Within GGA-PBE, InGaAlP3 [Imm2] is found to have a static dielectric constant of 12.7.

MgTaVO6 [No. 38] was studied in GGA-PBEsol, where its static dielectric constant equals 8.5.